DFT results

Compound  Symmetry  Case  Method  Remark  Result
gallium arsenide  -  substitutional O impurity at the As site complexed with Ga on the As site (O_As–Ga_As), defect charge of +1  r2SCAN  the ground state's spin is unsure  Bader charge on a single Ga atom at 3.5 Å from the defect centre 0.45 e; Bader charge on a single Ga atom at 3.6 Å from the defect centre 0.64 e; Bader charge on a single Ga atom at 3.8 Å from the defect centre 0.92 e; Bader charge on a single As atom at 4.2 Å from the defect centre -0.67 e; Bader charge on a single Ga atom at 4.3 Å from the defect centre 0.50 e; Bader charge on a single As atom at 4.6 Å from the defect centre -0.66 e
2H-MoS2  P63/mmc  C on S's site next to C on S's site, 2H polytype, at the measured lattice, charge -2, D3h symmetry  r2SCAN  -  length of the defect's C-C bond 1.648 angstrom; net spin magnetic moment 0 μ_B
fluorinated m-HfO2(-111) (18.3 F/nm²)  -  recoil ejection of O from the surface, O bonded to 3 Hf atoms of the slab and 1.84 Å lower than the highest atom, initial velocity along the outward normal, 1.31 nm² supercell, T = 0 K  HSE06 on r2SCAN geometries  not checked against measurements  energy cost of removing a neutral oxygen atom with all atomic positions fixed 9.54 eV
cubic Sc2O3  Ia-3  F on O's site next to F on O's site, charge 0  r2SCAN  such values missed their lab check  ΔEB(O 1s) w.r.t. perfect bulk (initial-state approx., 1 atom, 2.3 Å from defect center) 0.18 eV; ΔEB(O 1s) w.r.t. perfect bulk (initial-state approx., 1 atom, 2.6 Å from defect center) 0.00 eV; ΔEB(O 1s) w.r.t. perfect bulk (initial-state approx., 1 atom, 2.9 Å from defect center) -0.30 eV; ΔEB(O 1s) w.r.t. perfect bulk (initial-state approx., 1 atom, 3.0 Å from defect center) 0.09 eV; ΔEB(O 1s) w.r.t. perfect bulk (initial-state approx., 1 atom, 3.2 Å from defect center) 0.03 eV; ΔEB(O 1s) w.r.t. perfect bulk (initial-state approx., 1 atom, 4.0 Å from defect center) 0.06 eV